Calculated properties

With DFT (r2SCAN), we obtain for Al5As2PSe3 in Pmm2 a shear modulus of elasticity of 32 GPa and a tensile modulus of 79 GPa. With r2SCAN+rVV10, we obtain for the Dy5Pb3N (0001) surface in P63/mcm a workfunction of 3.1 eV. Calculations on the MnFeB (1-11) surface in C2/m with DFT (r2SCAN) yield a γ_surf of 2.7 J m-2. Calculations on Ga2GeTe in I-42d with derived from DFT (r2SCAN) yield an energy gap Eg of the r²SCAN calculation used as input to G₀W₀ of 0.79 eV. Calculations on the half-Heusler LiCdSb (111) surface with DFT (r2SCAN) (remark: may be polar) yield a γ_surf of 0.4 J m-2. With hybrid DFT (HSE06), we obtain for SiBCNH3Cl5 in P21/m a calculated band gap Eg of 6.4 eV. Calculations on Ni8Ir in I4/mmm with DFT (r2SCAN) yield a K0 of 231 GPa. With the Wannier-Mott model (on r2SCAN's masses and permittivity), we obtain for ZnBe3Se4 in I-42m (remark: by the Wannier-Mott model) a calculated exciton binding energy Eb accounted for in the optical band gap of 0.08 eV. With r2SCAN+rVV10, we obtain for BaSnS2 in P21/c a magnetic moment per atom of 0.0 μB/atom. Calculations on rhombohedral barium titanium oxide with DFT (r2SCAN) yield a calculated band gap Eg of 2.9 eV. In the lab, BaTiO3 (perovskite, P4mm) shows a band gap of 3.3 eV (approximate). Calculations on Na2ZnS2 in Ibam with DFT (r2SCAN) yield a D_calc of 2.80 g/cc, an E_compound − E_competing phases of 10 meV/atom and an atomisation energy per atom of 3.08 eV atom⁻¹. Calculations on olivine-type calcium thiosilicate with diffusion Monte Carlo on cohesion (with LDA's fixed nodes, against r2SCAN) yield a ΔE_coh (DMC − DFT) of 0.02 eV atom⁻¹. With DFT (r2SCAN), we obtain for chromium monogermanide in P213 a K0 of 75 GPa. Calculations on Ni5O4(AsO4)2 in P-1 (double counting: following, kelvin: 600) with r2SCAN+DMFT at 600 K with no U on the anions, paramagnetic yield a DMFT gap in the paramagnetic phase of 0.0 eV, a largest PM-state long-lived site magnetic moment along one axis calculated with DMFT of 1.40 μB and a largest instantaneous local magnetic moment along one axis from DMFT of 1.61 μB. With hybrid DFT (HSE06), we obtain for MgCd2S3 in Cmc21 a calculated minimum vertical gap between the valence and conduction bands of 2.98 eV and a calculated band gap in the presence of spin-orbit coupling of 2.96 eV. Calculations on K7O2Cl3 in I4/mmm with r2SCAN+rVV10 yield a shear modulus of elasticity of 12 GPa and a tensile modulus of 29 GPa.